Computed values

| crystal | space group | system | theory | remark | result | measured |
|---|---|---|---|---|---|---|
| InGaScAlO6 | Cm | - | SevenNet-0 (machine-learned potential) | - | bulk modulus 139 GPa | - |
| Zn2C | No. 136 | (001) surface plane, 4.9 Å thick layer | r2SCAN | - | surface energy 1.75 J/m2 | - |
| Zr2SnPtS8 | C2/m | - | SevenNet-0+D3(BJ) (machine-learned potential) | - | volume 20.6 Å³/atom | - |
| CoAgAl2 | No. 123 | (110) surface plane, 4.0 Å thick layer | PBEsol | - | density of states within about 0.2 eV of the Fermi level 0.693 states/eV per atom; spin polarisation near the Fermi level -11.58 %; largest spin moment on one atom 0.519 μB | - |
| β-BeO | - | (001) surface plane, 8.1 Å thick layer | r2SCAN | - | ionization energy 7.31 eV | - |
| YAlO3 | R-3c | (11-20) surface, 7.9 Å film | r2SCAN | doubtful: it includes the strain energy of another functional's geometry | surface energy 1.51 J/m2 | - |
| orthorhombic Sb2Se3 | No. 62 | As replacing Se (3-fold site), x_As = 8.33% | r2SCAN+D3(BJ) | - | calculated widest gap near the Fermi level 0.615 eV; calculated gap between filled and empty levels 0.000 eV | undoped Sb2Se3 (Pnma): band gap = 1.2 eV (300 K) |
| rhombohedral Sb | - | - | LDA | doubtful | density of states within about 0.2 eV of the Fermi level 0.060 states/eV per atom | - |
| MgCu2 | No. 166 | In replacing Mg, 1-in-8 doping, with -1.5% equibiaxial strain parallel to (111) | PBEsol | - | substitution energy 0.08 eV | - |
| GaBAsSb | No. 160 | (11-20) surface plane, 5.8 Å thick layer | PET-MAD-S 1.6 (machine-learned potential) | - | surface energy 0.84 J/m2 | - |
| RuNiAgAl2 | No. 107 | (110) surface plane, 4.2 Å thick layer | PBEsol | - | density of states within about 0.2 eV of the Fermi level 0.837 states/eV per atom | - |
| Cr2Ti2HfZrN6 | No. 5 | - | MACE-MPA-0 (machine-learned potential) | - | volume 10.1 Å³/atom | - |